Computed values

According to PBEsol on rescaled r2SCAN geometries, the point defect F_i in RuO2 [P4_2/mnm, no. 136] (alternative low-energy site, F coordinated by 2 Ru and 4 O, host O displaced off lattice sites, 1.19 Å from the nearest ideal O site) (remark: not checked against measurements; run without spin, though r2SCAN would give the crystal moments) has a relative energy (above r2SCAN's most stable site, which has F next to 3 Ru and 4 O, host O displaced off the lattice sites; without zero-point energy) of 0.08 eV.